We ran r2SCAN+rVV10 on CsCuHgSe2 (Cmme) and found that its energy separation between the two highest valence bands is 0.13 eV.
We ran r2SCAN+rVV10 on BaTiSe2S (P4/mmm) and found that its ratio of bulk to shear moduli (K/G) is 1.99, its longitudinal elastic wave velocity (vl) is 4.87 km s⁻¹, its transverse speed of sound is 2.67 km s⁻¹, its vm is 2.98 km s⁻¹, its characteristic Debye temperature Θ is 306 K and its κL,min is 0.68 W m⁻¹ K⁻¹.
When Rb4AcNp3O12 (Im-3m) is calculated with r2SCAN shifted to the HSE06 gap, the direct absorption onset at α = 10 μm⁻¹ is 3.26 eV, the α_direct at λ = 589 nm is 0.00 per μm and the ideal solar cell efficiency for a 0.5 μm thick absorber with direct absorption only is 3.8 %.
We ran r²SCAN on YScPt4Si2 (Amm2) and found that its D(EF) with spin-orbit interaction is 0.27 per eV per atom and its cohesive energy Ec including the spin-orbit interaction is 5.93 eV atom⁻¹.
We ran r²SCAN on Ca2RhGa2 (C2/m) and found that its C44 is 34.8 GPa, its C55 is 21.8 GPa, its C66 is 34.5 GPa, its C15 is -4.1 GPa, its C25 is 4.3 GPa and its C35 is -3.8 GPa.
We ran r²SCAN on SrAgGe2 (P21/m) and found that its density of electronic states at εF is 0.24 per eV per atom.
We ran r²SCAN on V3Rh2Pt (Imma) and found that its D(EF) with spin-orbit interaction is 0.78 per eV per atom and its cohesive energy Ec including the spin-orbit interaction is 5.42 eV atom⁻¹.
We ran r2SCAN+rVV10 on Cs2YPaS4 (P2/m) and found that its enthalpy of formation is -1.93 eV atom⁻¹.
We ran r²SCAN on chromium diantimonide (C2/c) and found that its C11 is 114 GPa, its C12 is 40.1 GPa, its C13 is 39.8 GPa, its C22 is 99.8 GPa, its C23 is 34.3 GPa and its C33 is 45.1 GPa.
When AuBi3 (P21/m) is calculated with r2SCAN+rVV10, the ε′(633 nm) is -22 and the imaginary relative permittivity (2nk) at 633 nm is 32.
When C13H12F3IN2 (P-1) is calculated with r2SCAN+rVV10, the average electron effective mass is 11.00 m₀.
We ran r²SCAN on Y3Ni (Pnma) and found that its d ln μ/d ln V of the magnetic moment μ is 1.21 and its bulk modulus is 51.3 GPa.
When Au4In (Imma) is calculated with r²SCAN, the resistivity × MFP, worst axis is 17.6 ×10⁻¹⁶ Ω m².
We ran r²SCAN on NiGaAl4 (I41/amd) (remark: metallic, and in good metals electrons carry most of the heat) and found that its ratio of bulk to shear moduli (K/G) is 1.59, its longitudinal elastic wave velocity (vl) is 6.81 km s⁻¹, its transverse speed of sound is 3.98 km s⁻¹, its vm is 4.42 km s⁻¹, its characteristic Debye temperature Θ is 518 K and its κL,min is 1.3 W m⁻¹ K⁻¹.
When RbAtCl4 (I4/mcm) is calculated with r2SCAN+rVV10, the enthalpy of formation is -1.17 eV atom⁻¹.
When vanadium(III) oxyfluoride (Ama2) is calculated with HSE06, the theoretical electronic band gap is 2.15 eV.